Calculated properties

crystal; space group; theory; remark; result; experimental value
In4Au4Ag5Ni3; P-43m, no. 215; v2-sregTM; doubtful; "optical constant n at 193 nm 1.209; extinction coefficient κ (λ = 193 nm) 1.586"; -
Al6AsP5; R3, no. 146; GGA-PBEsol; doubtful; optical constant n at 193 nm 1.222; -
PtB; Fmmm; GGA-PBEsol; doubtful: two programs disagree under PBEsol; optical constant n at 193 nm 1.489; -
antifluorite dimagnesium silicide; -; r²SCAN; doubtful; optical constant n at 193 nm 0.435; refractive index 4 (at 550 nm, approximate value)
ordered ZrSe0.5S0.5; Pc, no. 7; mTASK; doubtful; "optical constant n at 193 nm 2.282; extinction coefficient κ (λ = 193 nm) 1.722"; -
BiPtAs; P213, no. 198; r²SCAN; -; "optical constant n at 193 nm 1.328; extinction coefficient κ (λ = 193 nm) 2.266"; -
ZnSnSe2; Pmn21, no. 31; rev-vdW-DF2; -; "optical constant n at 193 nm 1.496; extinction coefficient κ (λ = 193 nm) 1.913"; -
Al4Ag3Co; C222, no. 21; GGA-PBEsol; doubtful; optical constant n at 193 nm 0.907; -